First-principles data

When a pristine freestanding hexagonal SiO2 bilayer with one NO molecule on it is calculated with r2SCAN+rVV10 (remark: r2SCAN+rVV10 missed its lab check on the few such cases measured), the ΔETS for permeation (vs. free gas) is 0.39 eV, the adsorption energy (in its physisorption well on the way out, negative if bound) is -0.148 eV, the adsorption energy (in its physisorption well on the way in, negative if bound) is -0.116 eV, the intrapore well energy relative to the isolated guest is -0.196 eV, the barrier to pass through the sheet from its deepest physisorption well is 0.54 eV and the overall permeation barrier measured from the well inside the opening is 0.59 eV.

When ZnO, layered hexagonal, buckling suppressed by constraint, Mg dopant on 66.7% of cation sites (in-plane cell vectors of the wurtzite phase's (0001) plane scaled by -1% biaxial strain, one special quasi-random Mg32Zn16O48 cell) is calculated with HSE06 on r2SCAN+rVV10 geometries (remark: not checked against measurements), the energy of the highest occupied state measured from the wurtzite film's, with the anions as the common reference is 0.41 eV and the CBM relative to the wurtzite film's CBM (anion-aligned) is 0.69 eV.

When rock salt Al0.83Sc0.17N with Gd on 16.7% of the cation sites (stress-free, one quasi-random Al32Sc8Gd8N48 cell) is calculated with r2SCAN+rVV10, the Q_Bader(Al), mean is 2.51 e, the Q_Bader(Sc), mean is 1.89 e, the Q_Bader(Gd), mean is 1.88 e and the Q_Bader(N), mean is -2.30 e.

We ran B2GP-PLYP-D3(BJ)//ωB97X-D3(BJ) on the gas-phase dissociative ionization e⁻ + c-C4H2F6 → C4H2F5⁺ (SMILES F[C]1CC(F)(F)C1(F)F) + F + 2 e⁻ (parent molecule: 1,1,2,2,3,3-hexafluorocyclobutane) (remark: this method's mean absolute error is over its lab check's limit) and found that its 0 K thermochemical threshold energy is 13.90 eV.